First-principles data

Formula & Space group & Case & Theory & Result \\
\hline
YCoGeSi & Cmcm & - & PET-OMat-S (machine-learned potential) & min. optical phonon freq. at Γ (imag. as negative) 50.22 1/cm \\
rhombohedral Na$_{3}$InCl$_{6}$ & R3, #146 & 1 GPa & LDA & volume 22.6 A^3/atom \\
tetragonal V$_{4}$CrSe$_{4}$ & I4/m, #87 & using the V$_{4}$CrTe$_{4}$ cell parameters & r²SCAN & average nearest-neighbour interatomic distance 2.475 angstrom; mean bond length between the Se site and its 6 nearest neighbours 2.717 angstrom \\
triclinic C$_{17}$H$_{22}$O$_{5}$S & P1, #1 & 3 GPa & rVV10 & calculated min. direct gap 2.998 eV \\